DFT results

According to PBE0-D3(BJ)//ωB97X-D3(BJ), gaseous Rh(CH3O)Cl2 has a triplet energy relative to the singlet state of 2.0 kJ mol⁻¹.
According to ωB97M(2)//PBE0-D3(BJ), gaseous Mo(OtBu)4 (remark: a ground state's spin is unsure) has a singlet–triplet gap, E(triplet) − E(singlet) of 15.2 kJ mol⁻¹.
At the PBE0-D3(BJ)//ωB97X-D3(BJ) level, gaseous IrH(SiH3)Cl3 (remark: a ground state's spin is unsure; a species has a lower, rearranged form; strong spin-orbit coupling is left out) shows a triplet energy relative to the singlet state of -5.1 kJ mol⁻¹.
According to ωB97M(2)//PBE0-D3(BJ), gaseous Ni(iPr-fmd)2 (iPr-fmd: N,N'-diisopropylformamidinato) (remark: a ground state's spin is unsure) has a singlet–triplet gap, E(triplet) − E(singlet) of 64.3 kJ mol⁻¹.
At the PBE0-D3(BJ) level, gaseous ScF (remark: a ground state's spin is unsure) shows a singlet–triplet gap, E(triplet) − E(singlet) of -3.4 kJ mol⁻¹.
At the ωB97M-V//PBE0-D3(BJ) level, gaseous RhBr3 (remark: a ground state's spin is unsure) shows a singlet–triplet gap, E(triplet) − E(singlet) of 11.5 kJ mol⁻¹ and an energy of the quintet relative to the singlet of 37.4 kJ/mol.
According to ωB97M(2)//PBE0-D3(BJ), gaseous [WMe5]2 has a singlet–triplet gap, E(triplet) − E(singlet) of 80.7 kJ mol⁻¹.
At the ωB97M-V//ωB97X-D3(BJ) level, gaseous MoCpI(CO)2 shows a triplet energy relative to the singlet state of 4.1 kJ mol⁻¹.
At the PBE0-D3(BJ) level, gaseous Co(iPr-amd)3 (iPr-amd: N,N'-diisopropylacetamidinato) shows a singlet–triplet gap, E(triplet) − E(singlet) of 38.1 kJ mol⁻¹.
According to r2SCAN-D4//PBE0-D3(BJ), gaseous Ru(dmp)2 (dmp: 3-dimethylaminopropyl) has a singlet–triplet gap, E(triplet) − E(singlet) of 43.8 kJ mol⁻¹.
At the ωB97M-V//PBE0-D3(BJ) level, gaseous P(NMe2) shows a singlet–triplet gap, E(triplet) − E(singlet) of 20.8 kJ mol⁻¹.
At the PBE0-D3(BJ)//ωB97X-D3(BJ) level, gaseous Rh(C2H4)Cp shows a triplet energy relative to the singlet state of 26.4 kJ mol⁻¹.